Calculated properties

| compound | space group | system | functional | remark | result |
|---|---|---|---|---|---|
| Mg₈Be(AsO₃)(As₂O₇)₃(AsO₄)·8H₂O | No. 1 | no spin | r2SCAN | - | theoretical density 3.33 g/cc; cohesive energy 4.32 eV atom⁻¹ |
| (113̄)-oriented CaLaMgTaO₆ surface | No. 7 | - | r2SCAN | - | surface energy σ 1.41 J/m2 |
| Hf₃N₂ | No. 186 | - | r2SCAN | - | theoretical density 13.50 g/cc; energy relative to competing phases 45 meV per atom; cohesive energy 7.30 eV atom⁻¹; density of states at the Fermi energy 0.33 per eV per atom |
| (011̄8)-oriented Sc₄Sb₃Se surface | No. 166 | - | r2SCAN | - | surface energy σ 0.52 J/m2 |
| V₆SiC₄ | No. 194 | - | r2SCAN | - | formation energy per atom -0.58 eV atom⁻¹ |
| La₂SnSb | No. 63 | - | PBEsol | - | formation energy per atom -1.03 eV atom⁻¹ |
| Mg₂O(SO₄) | No. 12 | - | r2SCAN | - | incompressibility 65 GPa |
| ScNiCu₂ | No. 139 | - | r2SCAN | - | net magnetic moment μ 0.00 μ_B/atom |
| (0001)-oriented YZnSn surface | No. 194 | - | r2SCAN | - | work function φ 2.16 eV |
| Na₂Ba₂Te₂O₉ | No. 194 | - | r2SCAN | - | formation energy per atom -1.96 eV atom⁻¹ |
| LaAg2Cd | Fm-3m | (331) surface | r2SCAN | - | work function φ 3.37 eV |
| TbPdSb₂ | No. 129 | - | r2SCAN | 4f moments left out | net magnetic moment μ 0.00 μ_B/atom |
| LaY3O6 | Ia-3 | - | HSE06 | - | formation energy per atom -3.65 eV atom⁻¹ |
| ZnTi₄N₃ | No. 194 | - | r2SCAN | - | incompressibility 200 GPa |
| cubic Laves phase HfNi₂ | - | - | r2SCAN | - | shear modulus μ 95 GPa; Young's modulus 245 GPa |
| RbCu₂TaTe₄ | No. 40 | - | r2SCAN+rVV10 | - | particle flatness (Wulff model) 1.98; proportion of the equilibrium particle surface occupied by the dominant facet type 38 %; weighted surface energy γ̄ (Wulff shape) 0.34 J/m2; 5 nm particle formation energy -0.430 eV atom⁻¹ |
| SrCoRuO₅ | No. 14 | - | r2SCAN+U | - | shear modulus μ 50 GPa; Young's modulus 129 GPa |
| Ag₁₆InB₁₅Se₃₂ | No. 82 | - | r2SCAN, quasi-harmonic to first order | - | r²SCAN orientation-averaged coefficient of linear thermal expansion at 300 K 7.0 ppm/K; r2SCAN average linear TEC in the range 300–1000 K 8.1 ppm/K; Grüneisen γ (300 K, r²SCAN) 0.81; isochoric temperature derivative of pressure at 300 K from r2SCAN 1.49 MPa/K |
| (110)-oriented Na₂Zn₂O₃ surface | No. 96 | - | r2SCAN | - | valence band maximum below the vacuum level 4.33 eV |
| CuIn₂PSe₂ | No. 119 | - | HSE06 | - | net magnetic moment μ 0.00 μ_B/atom |
| (111)-oriented TiFe₅ surface | No. 216 | - | r2SCAN | - | surface energy σ 2.57 J/m2 |
| HfMoMn | No. 74 | - | r2SCAN | - | net magnetic moment μ 0.00 μ_B/atom |
| (210)-oriented Fe₂IrGa surface | No. 216 | - | r2SCAN+rVV10 | - | surface energy σ 2.46 J/m2 |
| CaIn3 | P63/mmc | - | r2SCAN+rVV10 | - | net magnetic moment μ 0.00 μ_B/atom |